Simulation summary

[CCSD(T)//ωB97X-D3(BJ)] gaseous Ta(NtBu)Br, name: bromo(tert-butylimido)tantalum (remark: not checked against measurements; a ground state's spin is unsure): IP_vert = 7.05 eV, adiabatic ionisation energy = 6.86 eV, vertical EA = 1.46 eV, adiabatic electron affinity (AEA) = 1.85 eV